[PET-MAD-S 1.6 (machine-learned potential)] Cu3PBi (Pmm2) (remark: doubtful: it relaxed to a cell whose proportions differ from the given one's by over 8%): formation energy = 0.1 eV/atom
[PBE] cubic Ni2ReSn intermetallic (Fm-3m, cubic): formation energy = 0.3 eV/atom
[PBE] HfTi2NbN4 (P2/m): formation energy = -1.5 eV/atom
[LDA] trigonal tantalum niobium vanadium nitride (TaNbVN3) (P3m1, trigonal): formation energy = -1.5 eV/atom
[PBEsol] NbTaN2 (P-6m2): formation energy = -1.4 eV/atom
[PBE] tetragonal yttrium indium nitride (Y3InN4) (I4/mmm, tetragonal) (remark: doubtful: it includes the strain energy of another functional's geometry): formation energy = -1.4 eV/atom
[PBEsol] orthorhombic Cd3Zn3C2Se2 (Cmm2, orthorhombic) (remark: doubtful: it includes the strain energy of another functional's geometry): formation energy = 0.4 eV/atom
[PBE] tetragonal Hf4Ti2SiGeO16 (P-4m2, tetragonal) (remark: doubtful: it includes the strain energy of another functional's geometry): formation energy = -3.0 eV/atom
[rev-vdW-DF2] GeSi3C4 (Pmm2): formation energy = 0.4 eV/atom
[PET-OMat-S (machine-learned potential)] PtInAl (F-43m): formation energy = -0.6 eV/atom
[SevenNet-l3i5+D3(BJ) (machine-learned potential)] rhombohedral In2O3 (indium oxide) (R3m, rhombohedral): formation energy = -1.6 eV/atom [observed: In2O3 (Ia-3): formation enthalpy = -221.3 kcal/mol (298 K)]
[PBEsol] Zn4SSeTe2 (P-42m): formation energy = -0.5 eV/atom